First-principles data

tetragonal AgCd2InS4 (No. 121), (001) biaxial strain, ε = -1.5% / LDA / E_strained − E_unstrained: 1.732 meV/atom / average in-plane normal stress (+ tensile, − compressive): -0.779 GPa
cubic perovskite CsYbCl3 (No. 221), +1.6% [110] uniaxial strain / r2SCANh / calculated bandgap energy: 2.3 eV
tetragonal ordered PdIn0.5Al0.5 (No. 123) / LDA / DOS within ~0.2 eV of E_F: 0.322 states/eV per atom / avg. Fermi velocity v_F: 8.695 10⁵ m/s
tetragonal InGa2N3 (No. 119), +3% [001] uniaxial strain / r²SCAN / cell parameter a: 3.255 Å / lattice constant c: 14.54 Å / D_calc: 6.388 g/cc / average distance from each atom to its closest neighbor: 2.001 Å / smallest first-neighbour distance of nitrogen: 1.970 Å / first-shell N bond distance (max.): 2.147 Å
rhombohedral La2SeF2Cl2 (No. 166), -1.2% [1-100] uniaxial strain / HSE06+D3(BJ) / calculated E_g^dir: 3.617 eV / E_strained − E_unstrained: 1.073 meV/atom / longitudinal stress in uniaxial tension (+) or compression (−): -1.327 GPa
orthorhombic RuGa2 (No. 70), pressurized to 1.5 GPa / r²SCAN / mean atomic volume: 14 Å³/atom
InGaS3 (Cmc21), +0.75% biaxial strain in the (010) plane / rVV10 / E_strained − E_unstrained: 0.944 meV/atom / average in-plane normal stress (+ tensile, − compressive): 0.866 GPa
rhombohedral Ra4AsP3H4 (No. 160) / r2SCAN+D3(BJ) / directionally averaged hole effective mass (harmonic mean): 0.356 m0